DFT results

1. orthorhombic CuF₂ (copper difluoride) in Pbca: derived from harmonic phonons (r2SCAN, with PBEsol's Born charges) harmonic ρc_v(298 K) from r2SCAN 3.19 MJ/(m³·K)
2. tetragonal lithium calcium fluoride (Li₂CaF₄) in I4/mmm: DFT-r2SCAN harmonic ρc_v(298 K) from r2SCAN 3.29 MJ/(m³·K)